Formula	System	Theory	Remark	Log10 of the reaction probability per collision from the gas (300 °C, if the layer doesn't block it)
reaction Ru(hfac)2(CO)2* → Ru(hfac)2(CO)* + CO* on Ru(0001) precovered with 5.0 H per nm²	1.59 nm² cell, hfac: hexafluoroacetylacetonate	harmonic transition-state theory on r2SCAN+rVV10//rev-vdW-DF2	the same calculation in rev-vdW-DF2 missed its lab check on clean surfaces' barriers; the search may have missed a lower arrangement of the layer; any barrier to entering the layer is left out; may be too fast, as any rise to the separated fragments isn't counted	0.0
the reaction Si2H6* → 2 SiH3* on Ir(111) precovered with 3.1 acac per nm²	1.61 nm² cell, acac: acetylacetonate	harmonic transition-state theory on r2SCAN+rVV10//rev-vdW-DF2	the same calculation in rev-vdW-DF2 missed its lab check on clean surfaces' barriers; the layer has a lower arrangement that the search missed; the layer rearranges into a higher form than its reference, and a lower one may exist; the search may have missed a lower arrangement of the layer; the path may rise further; any barrier to entering the layer is left out; only an estimate, as no saddle converged	-5.0
NH$_{3}$* → NH$_{2}$* + H* on acac-precovered Mo(110) (2.3 acac/nm²)	1.75 nm² cell, acac: acetylacetonate	harmonic transition-state theory on rev-vdW-DF2	this method missed its lab check on clean surfaces' barriers; the layer has a lower arrangement that the search missed; any barrier to entering the layer is left out	-0.4
the reaction Rh(MeCp)(chd)* → Rh(cyclo[C(CH2)CHCHCHCH])(chd)* + H* on Rh(111) precovered with 5.7 NH per nm²	1.57 nm² cell, chd: 1,3-cyclohexadiene	harmonic transition-state theory on RPBE//rev-vdW-DF2	the barrier may be far too high, as the path may not begin at the reactant's lowest pose; any barrier to entering the layer is left out; may be too fast, as any rise to the separated fragments isn't counted	-24.1